{"formula": "SnSSe", "case": "two-dimensional (2D) nanosheet, +2% biaxial strain in its plane", "xc": "HSE", "remark": "doubtful", "E_vac − E_CBM [eV]": 5.24}
{"formula": "MoWTe4", "case": "two-dimensional (2D) nanosheet", "xc": "r²SCAN", "E_vac − E_CBM [eV]": 3.84}
{"formula": "Mo2SSe3", "case": "two-dimensional (2D) nanosheet, -1.6% biaxial strain in its plane", "xc": "optB86b-vdW", "remark": "doubtful", "E_vac − E_CBM [eV]": 4.16}
{"formula": "GeSb2S4", "case": "two-dimensional (2D) nanosheet", "xc": "vdW-DF-cx", "remark": "doubtful", "E_vac − E_CBM [eV]": 5.87}
{"formula": "ZrHfS4", "case": "two-dimensional (2D) nanosheet, +1.5% biaxial strain in its plane", "xc": "PW91", "E_vac − E_CBM [eV]": 5.23}
{"formula": "TiS2 (titanium disulphide)", "case": "two-dimensional (2D) nanosheet", "xc": "HSE", "E_vac − E_CBM [eV]": 5.45}
{"formula": "SnSb2Te4", "case": "two-dimensional (2D) nanosheet, +2.4% biaxial strain in its plane", "xc": "r²SCAN", "E_vac − E_CBM [eV]": 4.60}
{"formula": "CrWO6", "case": "two-dimensional (2D) nanosheet, +2% biaxial strain in its plane", "xc": "GGA-PBEsol", "remark": "doubtful", "E_vac − E_CBM [eV]": 8.14}
{"formula": "CdF2 (cadmium difluoride)", "case": "two-dimensional (2D) nanosheet", "xc": "GGA-PBE", "E_vac − E_CBM [eV]": 4.94}
{"formula": "ScSb3Se2Te4", "case": "two-dimensional (2D) nanosheet, +4.8% uniaxial strain in its plane, at right angles to a shortest lattice vector, other dimensions held", "xc": "HSE", "remark": "doubtful", "E_vac − E_CBM [eV]": 4.16}
{"formula": "Al2SeS", "case": "two-dimensional (2D) nanosheet, -1% biaxial strain in its plane", "xc": "HSE06@PBE", "remark": "doubtful", "E_vac − E_CBM [eV]": 3.66}
{"formula": "GeSb2Te4 (GST-124)", "case": "two-dimensional (2D) nanosheet", "xc": "RPBE", "E_vac − E_CBM [eV]": 3.81}
{"formula": "BiSbTe3", "case": "two-dimensional (2D) nanosheet", "xc": "r²SCAN", "remark": "doubtful", "E_vac − E_CBM [eV]": 4.38}
{"formula": "WSe2", "case": "sheet", "xc": "GGA-PBEsol", "E_vac − E_CBM [eV]": 3.53}
{"formula": "WSSe", "case": "two-dimensional (2D) nanosheet, +3% biaxial strain in its plane", "xc": "WC", "remark": "doubtful", "E_vac − E_CBM [eV]": 3.82}
{"formula": "Bi2Sb2Se3Te3", "case": "two-dimensional (2D) nanosheet", "xc": "HSE", "remark": "doubtful", "E_vac − E_CBM [eV]": 4.73}
{"formula": "Bi2Te3", "case": "sheet", "xc": "PW91", "E_vac − E_CBM [eV]": 4.45}
{"formula": "In2SeS", "case": "two-dimensional (2D) nanosheet", "xc": "PBEsol+D3(BJ)", "remark": "doubtful", "E_vac − E_CBM [eV]": 4.42}
{"formula": "ZrMoS4", "case": "sheet, +1.2% biaxial strain in its plane", "xc": "optB88-vdW", "E_vac − E_CBM [eV]": 6.25}
{"formula": "HgCdBr4", "case": "two-dimensional (2D) nanosheet, +1.6% uniaxial strain in its plane, at right angles to a shortest lattice vector", "xc": "HSE06@PBE", "E_vac − E_CBM [eV]": 4.63}
{"formula": "HfO2 (hafnium(IV) oxide)", "case": "two-dimensional (2D) nanosheet", "xc": "GGA-PBE", "E_vac − E_CBM [eV]": 2.98}
{"formula": "MoSeTe", "case": "sheet", "xc": "HSE03", "remark": "doubtful: the step to a band edge, which was taken from another method's bands, may not hold here", "E_vac − E_CBM [eV]": 4.02}
{"formula": "HfS2 (hafnium(IV) sulfide)", "case": "two-dimensional (2D) nanosheet", "xc": "rVV10", "E_vac − E_CBM [eV]": 5.20}
{"formula": "AlN (aluminium nitride)", "case": "two-dimensional (2D) nanosheet, -1.6% biaxial strain in its plane", "xc": "GGA-PBE", "E_vac − E_CBM [eV]": 2.30}
{"formula": "AuHO2", "case": "two-dimensional (2D) nanosheet, +0.75% uniaxial strain along a shortest lattice vector", "xc": "GGA-PBE", "remark": "doubtful", "E_vac − E_CBM [eV]": 5.03}
{"formula": "SnSe2 (stannic selenide)", "case": "two-dimensional (2D) nanosheet", "xc": "GGA-PBE", "E_vac − E_CBM [eV]": 5.35}
{"formula": "SnGeS4", "case": "two-dimensional (2D) nanosheet", "xc": "HSEsol", "E_vac − E_CBM [eV]": 5.45}
{"formula": "Pt3S3Te2Se", "case": "two-dimensional (2D) nanosheet", "xc": "DFT-LDA", "remark": "doubtful", "E_vac − E_CBM [eV]": 4.15}
{"formula": "Mo4S6TeSe", "case": "two-dimensional (2D) nanosheet", "xc": "GGA-PBEsol", "remark": "doubtful", "E_vac − E_CBM [eV]": 4.43}
{"formula": "MoSSe", "case": "two-dimensional (2D) nanosheet", "xc": "r²SCAN", "remark": "doubtful", "E_vac − E_CBM [eV]": 4.37}
{"formula": "GaSe (gallium monoselenide)", "case": "two-dimensional (2D) nanosheet", "xc": "GGA-PBEsol", "E_vac − E_CBM [eV]": 4.18}
{"formula": "CrPS4 (chromium phosphorus tetrasulfide)", "case": "two-dimensional (2D) nanosheet", "xc": "PBE+U", "E_vac − E_CBM [eV]": 4.55}